Calculated properties

Within r2SCAN+rVV10, NaBi<sub>2</sub> (space group Cmmm) is found to have a shear modulus G of 12 GPa and a modulus of elasticity in tension of 32 GPa.